(101)-oriented tetragonal Sc$_{5}$Zn$_{4}$Al surface (P4/mmm), d$_{slab}$ = 13.0 Å / r²SCAN+rVV10 / DOS near E$_{F}$ (about ±0.2 eV): 0.853 states/eV per atom
orthorhombic Cd$_{5}$ZnSe$_{5}$Te (Pmm2), Cd-site Sb (Sb$_{Cd}$) (site 5 of 5), on 1 of 10 sublattice sites / r2SCAN / computed maximum gap around the Fermi energy: 0.988 eV / computed gap between the highest occupied and lowest unoccupied levels: 0.000 eV
trigonal nickel(II) perrhenate (P-3m1), Re-site Tc (Tc$_{Re}$), on 1 of 6 sublattice sites / PBEsol+DMFT / largest long-lived d-shell local moment in the paramagnetic state: 1.806 μ_B / maximum instantaneous local moment of a d shell: 1.873 μ_B
(110)-oriented tetragonal SrRh$_{2}$SiGe surface (P4/nmm), d$_{slab}$ = 8.5 Å / HSE06 / computed E$_{g}$: 0.00 eV
monoclinic Nb$_{6}$Co$_{5}$Rh (C2/m) / MACE-MPA-0 (machine-learned potential) / volume: 14.6 Å^3/atom
(010)-oriented monoclinic Ba$_{2}$SbSnP surface (P2$_{1}$/m), d$_{slab}$ = 9.2 Å / PBEsol / electron affinity χ: 2.73 eV
triclinic selenium disulphide (P1), Se-site Bi (Bi$_{Se}$) (site 1 of 2), on 1 of 12 sublattice sites / LDA / total magnetic moment per cell: 1 μ_B / largest local spin magnetic moment μ$_{spin}$: 0.241 μ_B
trigonal KAg$_{3}$CdC$_{6}$N$_{6}$ (P312), neutral Cd self-interstitial (Cd$_{i}$), cell size N$_{atoms}$ = 34 / HSE06 / maximum displacement of a host atom from its unrelaxed position: 0.130 angstrom